| formula | system | functional | shortest interfacial H–Pt bond, adsorbate H to surface Pt [Å] | C-N bond length of the adsorbed species [Å] | N-Si bond length of the adsorbed species [Å] | max. Si-H bond length (adsorbate) [Å] |
|---|---|---|---|---|---|---|
| SiH$_3$N(CH$_3$)$_2$ on the Si-terminated PtSi(011) surface (axes b < a < c) with a precoverage of 5.1 F per nm² | slab area 1.58 × 10⁻¹⁴ cm² per cell | rev-vdW-DF2 | 1.88 | 1.46 | 1.70 | 1.63 |